First-principles data

## Ge(100) slab with HBr uptake of 1.6 molecules per square nanometre, built from the bare p(2×2) surface with buckled dimers, 1.28 nm² cell
r2SCAN+rVV10 results
remark: from a provisional projection
mean ICOHP per Br-Ge bond, added Br with 1 Ge neighbors: -5.60 eV
average Br–Ge ICOBI of added Br atoms coordinated to 1 Ge: 0.89